At the rev-vdW-DF2 level, the band of the O-H stretch of OH bonded to Ga (one mode per cell) at the reacting site before the step O-ZrCl3* + H2O → O-ZrCl2(OH)* + HCl (earlier: ZrCl4 binds at O-H and loses Cl as HCl) on amorphous InGaZnO4 surface model (OH coverage = 6.9 nm⁻²) (1.2 nm² supercell) (remark: not checked against measurements; one small patch, and a learned potential made the glass; other bonds also changed, which the equation doesn't show) shows an infrared intensity (per cell, field normal to the surface) of 11 km/mol.
According to r2SCAN+rVV10, the reaction O-H* + O-SiHMe(OEt)* → (O)2SiHMe* + EtOH (later ligand exchange; following O-H* + SiHMe(OEt)2 → O-SiHMe(OEt)* + EtOH; the grafted Si is bonded to one O of the surface) on a-SiO2 surface with an areal OH density of 4.1 × 10¹⁴ cm⁻² (1.45 nm² surface cell) (remark: this method missed its lab check on barriers; one patch of a glass that a learned potential made; the reference surface relaxed to a lower form) has an activation barrier of 1.39 eV and a reverse barrier (from the adsorbed products) of 0.96 eV.